Simulation summary

Q: What does r2SCAN+rVV10 give for Fm-3m Pt(100) on P42/m La2Pd2O5(100), fit 2 (remark: this method failed a lab check: work of separation)?
A: The work of separation is 1.58 J/m².

Q: What does r2SCAN+rVV10 give for a film of orthorhombic Ca₃GeO (110) on trigonal La₂O₃ (0001)?
A: The work of separation is 1.41 J/m², the shortest distance across is 2.19 Å and the interface dipole is 1.43 eV.

Q: What does r2SCAN+rVV10 with HSE06 band edges give for a cubic Cu₃TaSe₄ (110)/cubic GaAs (110) heterostructure?
A: The valence offset (film less substrate) is -0.338 eV and the conduction offset (film less substrate) is 0.751 eV.

Q: What does r2SCAN+rVV10 with HSE06 band edges give for an α2-Ti₃Al (101̄0) contact to rhombohedral GeTe (112̄0) (remark: this method failed a lab check: a barrier's change between two metals on one substrate)?
A: The electron barrier is 0.674 eV.

Task: estimate the r2SCAN+rVV10 result for a film of hexagonal CdS (112̄0) on tetragonal CuGaS₂ (101).
Answer: work of separation 0.605 J/m², shortest distance across 2.34 Å and interface dipole -0.312 eV

Task: estimate the a dielectric-dependent hybrid + spin-orbit coupling result for SrHfO3/YInO3 on YInO3(001).
Answer: hole barrier from the first layer into the second -0.656 eV, theoretical first layer's gap 6.31 eV and theoretical second layer's gap 4.80 eV

Task: estimate the HSE06 with r2SCAN's spin-orbit shift result for a bilayer with LaOCl on top of ZrS₃.
Answer: theoretical lower sheet's gap 2.01 eV and theoretical upper sheet's gap 5.90 eV

Q: What does r2SCAN+rVV10 with HSE06 band edges give for P-4m2 InGaP2(100) [zincblende (110)] on F-43m InP(100), fit 2?
A: The valence offset (film less substrate) is 0.163 eV and the conduction offset (film less substrate) is 0.562 eV.

Task: estimate the r2SCAN+rVV10 result for a film of orthorhombic RuSb₂ (110) on double perovskite Ca₃WO₆ (010).
Answer: work of separation 0.810 J/m², shortest distance across 2.03 Å and interface dipole 0.551 eV

Task: estimate the a dielectric-dependent hybrid + spin-orbit coupling result for K0.5Na0.5TaO3/YScO3 on Ba0.5Pb0.5TiO3(001) (remark: this method failed a lab check: barrier for electrons).
Answer: electron barrier from the first layer into the second 2.85 eV

Q: What does r2SCAN+rVV10 give for a film of trigonal Se (101̄0) on hexagonal MoSe₂ (0001)?
A: The work of separation is 0.264 J/m², the shortest distance across is 3.33 Å and the interface dipole is -0.0451 eV.

Task: estimate the r2SCAN+rVV10 result for a film of hexagonal Ru (0001) on cubic Nb₃Sn (111).
Answer: work of separation 4.85 J/m², shortest distance across 2.42 Å and contact potential 1.19 eV

Q: What does r2SCAN+rVV10 give for a film of tetragonal CoPt (001) on orthorhombic FeAl₃Si₂ (001)?
A: The work of separation is 4.24 J/m², the shortest distance across is 2.27 Å and the contact potential is -0.523 eV.

Task: estimate the r2SCAN+rVV10 with HSE06 band edges result for a cubic GaP (110)/pyrochlore Ca₂Ta₂O₇ (110) heterostructure.
Answer: valence offset (film less substrate) 1.81 eV and conduction offset (film less substrate) 0.306 eV

Q: What does r2SCAN+rVV10 with HSE06 band edges give for a tetragonal SnF₄ (001)/cubic SrZrO₃ (100) heterostructure?
A: The valence offset (film less substrate) is -4.46 eV and the conduction offset (film less substrate) is -3.77 eV.

Q: What does r2SCAN+rVV10 give for Fm-3m Al(111) on Fm-3m ZrB12(110), fit 4?
A: The work of separation is 2.52 J/m², the shortest distance across is 2.15 Å and the contact potential is -1.04 eV.

Q: What does r2SCAN+rVV10 with HSE06 band edges give for a rhombohedral YOF (0001)/rhombohedral CaCO₃ (0001) heterostructure?
A: The valence offset (film less substrate) is -0.216 eV and the conduction offset (film less substrate) is -0.689 eV.

Task: estimate the r2SCAN+rVV10 with HSE06 band edges result for a fcc Pd (110) contact to thortveitite-type In₂Si₂O₇ (110) (remark: this method failed a lab check: a barrier's change between two metals on one substrate).
Answer: electron barrier 1.54 eV and hole barrier 3.24 eV

Q: What does r2SCAN+rVV10 with HSE06 band edges give for Mo0.5W0.5Te2 on HfSeS (remark: this method failed a lab check: barrier for holes)?
A: The hole barrier from the lower sheet into the upper is -1.14 eV.

Task: estimate the r2SCAN+rVV10 with HSE06 band edges result for a cubic CdSe (100)/tetragonal BiOI (001) heterostructure.
Answer: valence offset (film less substrate) 1.35 eV and conduction offset (film less substrate) 0.730 eV

Q: What does r2SCAN+rVV10 with HSE06 band edges give for a rhombohedral ZnSnO₃ (112̄0)/tetragonal MgF₂ (100) heterostructure?
A: The valence offset (film less substrate) is 2.62 eV and the conduction offset (film less substrate) is -3.86 eV.

Task: estimate the r2SCAN+rVV10 with HSE06 band edges result for a tetragonal NaMgAs (001)/tetragonal ZrO₂ (001) heterostructure.
Answer: valence offset (film less substrate) 4.31 eV and conduction offset (film less substrate) 0.376 eV

Q: What does r2SCAN+rVV10 give for a film of stannite Ag₂ZnSnS₄ (001) on tetragonal Cu₂ZnGeSe₄ (001)?
A: The work of separation is 0.996 J/m², the shortest distance across is 2.27 Å and the interface dipole is -0.188 eV.

Task: estimate the r2SCAN with HSE06 band edges result for the NbSi₂/ZnTe (001) contact (remark: this method failed a lab check: a barrier's change between two contacts on one III–V crystal; this method failed a lab check: a barrier's change between two nitrides or other such compounds on Si or Ge).
Answer: electron barrier 1.39 eV and hole barrier 0.572 eV

Q: What does r2SCAN meta-GGA give for ordered Ba₃Sb₀.₅P₁.₅ (No. 11)?
A: The shear modulus is 12 GPa and the Young's modulus is 33 GPa.

Q: What does r2SCAN+rVV10 give for MoSTe on WSe2?
A: The binding energy is 17.9 meV/Å², the spacing is 3.74 Å and the interface dipole is -0.0718 eV.

Q: What does HSE06 + spin-orbit coupling give for the interface of Zn₀.₁₂₅Cd₀.₈₇₅Te with MgSe₀.₁₂₅Te₀.₈₇₅ on a (001) Zn₀.₂₅Cd₀.₇₅Te substrate?
A: The electron barrier from the first layer into the second is 0.797 eV, the hole barrier from the first layer into the second is 0.753 eV, the theoretical first layer's gap is 1.30 eV and the theoretical second layer's gap is 2.85 eV.

Q: What does r2SCAN+rVV10 with HSE06 band edges give for a trigonal Er₂O₂Se (0001)/hexagonal WSe₂ (0001) heterostructure (remark: 4f levels left out)?
A: The valence offset (film less substrate) is 0.419 eV and the conduction offset (film less substrate) is 1.98 eV.

Q: What does r2SCAN meta-GGA give for a stack with a mixed oxide of sodium (75%) and dysprosium (25%) between amorphous SiO₂ and amorphous HfO₂ (remark: a learned potential made the glass)?
A: The threshold shift is -1.34 V, the added thickness is 1.80 Å and the energy per cation from its crystalline oxide is -0.958 eV.

Q: What does r2SCAN+rVV10 with HSE06 band edges give for an orthorhombic GeAsSe (001)/half-Heusler LiZnN (110) heterostructure?
A: The valence offset (film less substrate) is -1.29 eV and the conduction offset (film less substrate) is -0.911 eV.

Task: estimate the r2SCAN+rVV10 result for Fm-3m Ag(111) on Pnma Ca2Ge(100).
Answer: shortest distance across 2.69 Å and interface dipole 2.28 eV

Task: estimate the r2SCAN+rVV10 with HSE06 band edges result for P21/m HfS3(001) on Pbcn Rh2O3(001).
Answer: valence offset (film less substrate) -0.191 eV and conduction offset (film less substrate) -0.816 eV